First-principles data

rhombohedral TiBaO3, ε_biax = -3% in the (0001) plane
functional: WC
mean electron effective mass: 0.68 m_e
measured: unstrained TiBaO3 (phase not stated): electron mass = 10 m_e (smallest effective mass, slightly oxygen-deficient)

Sc2YN3 (space group P-3m1, trigonal), ε_biax = -0.5% in the (0001) plane
functional: DFT (PBEsol)
volume: 12.1 Å³/atom

InAlSb2 (space group P-4m2), +1.5% shear strain between [001] and [110]
functional: DFT-LDA
mean distance to the nearest neighbour: 2.692 Å
shortest distance from In to its first shell of neighbours: 2.776 Å
longest distance from In to its first shell of neighbours: 2.785 Å

cubic Cs3Sb (space group Fm-3m, cubic), -2.4% strain applied along the [110] axis
functional: DFT (PBEsol)
lowest optical phonon at the zone centre (negative if imaginary): 40.07 cm⁻¹

MoTiS4 (space group P-6m2, hexagonal), at the lattice parameters of WMoS4
functional: r2SCAN+D3(BJ)
remark: doubtful
density of states within about 0.2 eV of the Fermi level: 0.115 states/eV per atom

TaP (space group P-6m2, hexagonal), P = 10 GPa
functional: DFT (PBE)
lattice constant a: 3.254 Å
lattice constant c: 3.312 Å
density: 11.59 g/cm³
mean distance to the nearest neighbour: 2.504 Å
mean distance from the Ta site to its 6 nearest neighbours: 2.504 Å
measured: TaP (NbAs type, I41md) at ambient pressure: density = 10.9 g/cm³

L10 ZnPd
functional: DFT (PBE)
density of states within about 0.2 eV of the Fermi level: 0.214 states/eV per atom
mean Fermi velocity: 11.62 10⁵ m/s

AlNa3CSe (space group Ima2, orthorhombic), under biaxial strain of +2% in the (001) plane, other dimensions fixed
functional: MACE-MPA-0 (machine-learned potential)
energy relative to the unstrained cell: 2.977 meV/atom
mean in-plane stress, positive in tension: 1.005 GPa

TiWTe8 (space group P422), -1.2% biaxial strain in the (001) plane
functional: DFT (PBEsol)
strain normal to the (001) plane: 0.305 %

TiZrPb2O6 (space group P4/mmm, tetragonal)
functional: DFT (PBEsol)
calculated smallest direct gap: 2.152 eV

AlS, sheet
functional: r2SCAN meta-GGA
mean distance to the nearest neighbour: 2.312 Å
height between the outermost atoms: 4.666 Å
lattice constant a: 3.577 Å
mean distance from the Al site to its 4 nearest neighbours: 2.380 Å

rock-salt NbC (space group Fm-3m), on the lattice of NbN
functional: SevenNet-l3i5 (machine-learned potential)
longitudinal speed of sound in a polycrystal: 8.654 km/s
transverse speed of sound in a polycrystal: 4.814 km/s
elastic Debye temperature: 716.8 K
measured: unstrained NbC (Fm-3m): Debye temperature = 761 K (calorimetric, per gram-atom basis, average or preferred value, low-temperature heat capacity)